HfO₂ on (001) silicon, Si atom (bonded to 1 O at 1.72 Å and 2 Si at 2.40 to 2.42 Å; 2.1 Å from the defect's centre; 0.3 Å into the Si from the interface) at an O vacancy with added 2 H (charge +2; 1.4 Å into the amorphous HfO2 from the interface) in a stack by r²SCAN ΔSCF on HSE06 geometries (remark: atoms' shifts narrowly missed their lab check; one small model of the interface; the passivant doesn't stay bonded at the defect; the frozen core made Si's shifts 12% too large in test molecules) -> ΔBE (Si 2p, same atom, with defect minus without) -0.56 eV
cubic ordered In₀.₂₅Al₀.₇₅P in P4̄3m, iridium-for-indium substitution (Ir_{In}), atomically ordered alloy by r2SCAN (remark: the spin is unsure) -> number of unpaired electrons in the +2 charge state 0.0, number of unpaired electrons in the +1 charge state 1, m_loc(Ir), q = +1, PAW-sphere projection 0.37 μ_B
a-InZnO (In:Zn = 1:3), Zn atom (bonded to 3 O and 1 H; to 4 O without the defect; 1.78 Å from the defect) at an O vacancy holding one H (charge +1; as H on metal; the missing O was bonded to 1 In and 3 Zn; nearest metals Zn at 2.0 Å, Zn at 2.1 Å, In at 2.4 Å, Zn at 2.8 Å and Zn at 3.4 Å) by r2SCAN (remark: not checked against measurements; a learned potential made the glass; without the cell's charged background, about 0.2 eV higher per unit of positive charge; with the core hole its sign may differ) -> initial-state Zn 1s core-level shift (CLS) from the mean Zn binding energy in the defect-free film 1.12 eV, initial-state contribution to the Zn 1s binding energy shift, referenced to the same atom with no defect present 0.60 eV
cubic C (carbon) in Fd3̄m, tin–vacancy pair (Sn_{C}–V_{C}), charge 0, spin 1, about D3d symmetry, nucleus: C with 4 C at 1.52 to 1.55 Å, 2.4 Å from the atom with the most spin, mean of 12 alike by PBEsol on HSE06 geometries -> ¹³C isotropic hyperfine parameter a_iso 4.14 MHz, anisotropic ¹³C HFC A_aniso (A∥ = A_iso + 2A_aniso) 1.16 MHz, spin density integrated over the atom's Voronoi cell 0.016 electrons
α-cristobalite SiO₂(101) surface with 4.9 single silanol groups/nm², reaction Al-O-H* + SiCl4 → Al-O-SiCl3* + HCl (next cycle's ligand exchange; following O-H* + AlMe3 → O-AlMe2* + CH4 and then O-AlMe2* + H2O → O-AlMe(OH)* + CH4 and then O-AlMe(OH)* + H2O → O-Al(OH)2* + CH4; the grafted Al is bonded to one O and one OH of the surface), 1.63 nm² surface cell by transition-state theory on HSE06-D3(BJ)//r²SCAN+rVV10 (remark: r2SCAN+rVV10 missed its lab check on barriers; a barrierless path may exist; the starting surface has a lower form) -> log10 of the rate constant (s⁻¹) for reaction from the adsorbed state at 300 °C 8.2, log10 of the rate constant (s⁻¹) for reaction from the adsorbed state at 400 °C 8.7
cubic HfC (hafnium(IV) carbide) in Fm3̄m, ruthenium diffusing by the vacancy mechanism, substitutional on the C site, paired with V_C by PBEsol on r²SCAN geometries (remark: not checked against measurements) -> solute–vacancy binding energy (positive = attractive) 0.57 eV
baddeleyite-type hafnium(IV) oxide, carbon-for-oxygen substitution neighboring lithium at an interstitial site (C_{O}–Liᵢ), charge 0, spin 1/2, on the O site with 4 Hf at a mean 2.20 Å, about C1 symmetry, nucleus: Li with 4 O at 1.83 to 2.16 Å, 1 C at 2.09 Å and 2 Hf at 2.44 to 2.55 Å, part of the defect, 2.09 Å from the atom with the most spin by HSE06 -> ⁷Li A-tensor eigenvalue with the smallest absolute value -0.52 MHz, A(⁷Li) principal value (middle in magnitude) -5.19 MHz, largest-magnitude principal value of the ⁷Li hyperfine tensor -6.19 MHz
a-InGaO (In:Ga = 1:1), O atom (neighbours Ga at 1.83 Å (which has 4 O), Ga at 2.01 Å (6 O), In at 2.11 Å (5 O)), sample 5, generated by quenching, no defect introduced, smeared by 1 eV, energy axis anchored to the peak position measured for ZnO by LAK with a full core hole on r²SCAN geometries (remark: such values missed their lab check; a learned potential made the glass) -> energy of the 5th of 5 peaks in the oxygen K-edge X-ray absorption spectrum 542.5 eV
a-InZnO (In:Zn = 2:1), O atom (bonded to 2 In and 2 Zn; 3.29 Å from the defect) at an O vacancy holding one H (charge -1; as H on metal; the missing O was bonded to 2 In and 2 Zn; nearest metals Zn at 1.8 Å, In at 1.8 Å, Zn at 2.3 Å, In at 2.3 Å and Zn at 3.3 Å) by r2SCAN (remark: such values missed their lab check; a learned potential made the glass; the structure isn't a minimum in HSE06; it may ionize in a larger cell; metals trap two of the electrons, and in HSE06 such forms are almost never as stable as charge +1; the sign means little, as η is near 1) -> NQCC C_Q for ¹⁷O -1.04 MHz, quadrupole asymmetry parameter η 0.93
a-GaZnO (Ga:Zn = 1:5), Zn atom (bonded to 4 O; 3.06 Å from the defect) at interstitial H (charge -1; as a hydroxyl; nearest metals Zn at 2.5 Å, Zn at 2.6 Å, Zn at 2.7 Å, Zn at 2.8 Å and Zn at 2.9 Å) by HSE06 on r²SCAN geometries (remark: such values missed their lab check; a learned potential made the glass; metals trap two of the electrons, and in HSE06 such forms are almost never as stable as charge +1; includes a lasting rearrangement of the glass) -> C_Q(⁶⁷Zn) 33.2 MHz
zinc-blende GaP in F-43m, Os on Ga's site, charge 0, spin 1/2, about C3v symmetry, nucleus: P with 4 Ga at 2.36 Å, 6.0 Å from the atom with the most spin, mean of 3 alike by DD-PBE0 on HSE06 geometries -> spin density integrated over the atom's Voronoi cell 0.020 electrons
third transition state in the aqueous cleavage of the Si-O bond of Si(OH)3-OC(O)CH3 (a cluster model of deposited SiO2) by HF, 3 further explicit waters, etchant at 1 mol/L, associative path; at this point: Si-O breaks and H transfer by B3LYP-D4/C-PCM -> d(Si–O) for the bond to the leaving group 1.935 angstrom, imaginary frequency (absolute value) 657 cm^-1
GaN (gallium mononitride), beryllium-for-gallium substitution neighboring a phosphorus-for-nitrogen substitution (Be_{Ga}–P_{N}), charge 0, Cs symmetry, local vibrational mode: the 4th highest of 6, in a phonon gap by r2SCAN -> mode kinetic energy fraction on the defect Be 0.24, mode kinetic energy fraction on N at 1.73 Å from the defect's Be 0.23, kinetic energy distribution (KED) fraction for one phosphorus atom 2.22 Å from the defect's beryllium 0.15, kinetic energy distribution (KED) fraction for the more strongly contributing of 2 N atoms located 1.74 Å from the defect Be 0.07, mode kinetic energy fraction on N at 1.74 Å from the defect Be atom (lower value of 2 such neighbors) 0.07, fractional contribution to the mode kinetic energy from a Ga atom in the neighbourhood of the defect 0.03
monoclinic zirconium(IV) oxide in P2₁/c, silicon-for-zirconium substitution neighboring a silicon-for-zirconium substitution (Si_{Zr}–Si_{Zr}), charge -1, spin 1/2, about C1 symmetry, nucleus: O with 1 Si at 1.81 Å and 3 Zr at 2.19 to 2.29 Å, 2.21 Å from the atom with the most spin by r²SCAN on HSE06 geometries (remark: this charge is never the stable one; in a test radical the isotropic part was over 25% off the all-electron value) -> isotropic ¹⁷O HFCC -6.98 MHz, uniaxial hyperfine constant b of the oxygen-17 nucleus (A∥ = a + 2b) -2.68 MHz
amorphous In-Ga-Zn-O (In:Ga:Zn = 3:2:1), O atom (bonded to 3 Ga; 3.52 Å from the defect) at an O vacancy holding two H (charge +2; as one H on metal and a hydroxyl; the missing O was bonded to 1 In, 1 Ga and 1 Zn; nearest metals Zn at 1.9 Å, Ga at 1.9 Å, In at 2.3 Å, Ga at 3.3 Å and In at 3.7 Å) by r2SCAN (remark: such values missed their lab check; a learned potential made the glass) -> NQCC C_Q for ¹⁷O 5.85 MHz, quadrupole asymmetry parameter η 0.46
the reaction SiH(CH3)3* → Si(CH3)3* + H* on Mo(110) precovered with 10.7 F per nm², 1.12 nm² cell by optB88-vdW//rev-vdW-DF2 (remark: the same calculation in rev-vdW-DF2 missed its lab check on clean surfaces' barriers; the layer has a lower arrangement that the search missed; the layer rearranges into a higher form than its reference, and a lower one may exist; any barrier to entering the layer is left out) -> apparent activation energy relative to the gas-phase reactant -0.98 eV